Calculated properties

crystal, symmetry, system, method, remark, smallest-magnitude principal value of the ¹⁷O hyperfine tensor [MHz], oxygen-17 hyperfine interaction tensor eigenvalue with the middle absolute value [MHz], ¹⁷O HFC principal value Aii (greatest in magnitude) [MHz], core spin-polarisation contribution to A_iso(¹⁷O) [MHz]
corundum (Al2O3), -, "(Zn_{Al} + Zn_{Al}) complex, charge 0, spin 1, about Ci symmetry, nucleus: O with 4 Al at 1.87 to 2.01 Å, 2.59 Å from the atom with the most spin, mean of 2 alike", HSE, "HSE06, which gave the structure, may spread the hole too far", 1.39, 1.43, -17.6, 5.20
monoclinic ZrO2, P21/c, "F on O's site next to N on O's site, charge -1, spin 1/2, on the O site with 4 Zr at a mean 2.21 Å and the O site with 3 Zr at a mean 2.09 Å, about C1 symmetry, nucleus: O with 4 Zr at 2.14 to 2.27 Å, 3.87 Å from the atom with the most spin", HSE, -, 2.32, 2.66, -7.53, 2.02